First-principles data

Formula; Case; Method; Remark; Lowest-formation-energy charge state with the Fermi level at the valence band edge of amorphous ZrO2 [e]; q at EF = E_CBM of amorphous ZrO2 [e]
interstitial H near the interface of amorphous ZrO2 on amorphous SiO2; 0.8 Å into the amorphous SiO2 from interface 1, bonded to 1 O at charge +1, bonded to 1 Zr at charge -1; TASK; "one site in one model; shallow levels aren't counted; includes a wider rearrangement of the stack; its depth differs with its charge"; 1; -1
an O vacancy near the interface of amorphous ZrO2 on amorphous Al2O3; 1.7 Å into the amorphous ZrO2 from interface 2, at a site bonded to 1 Al + 2 Zr; TASK; "one site in one model; shallow levels aren't counted; a nearby site is lower; a lower state of another sort isn't counted; includes a wider rearrangement of the stack; the carrier is trapped on other atoms nearby; a lower structure may be missing"; 2; 0.00